Computed values

r²SCAN gives an O atom (bonded to 2 In, 1 Ga and 1 Zn; 3.74 Å from the defect) at an O vacancy holding two H (charge +2; as one H on metal and a hydroxyl; the missing O was bonded to 3 In and 1 Zn; nearest metals Zn at 1.7 Å, In at 2.2 Å, In at 2.3 Å, In at 2.5 Å and Zn at 3.0 Å) in a-InGaZnO4 (remark: such values missed their lab check; a learned potential made the glass) a ¹⁷O quadrupolar coupling constant C_Q of 1.15 MHz and an asymmetry parameter of the nuclear quadrupole interaction of 0.65.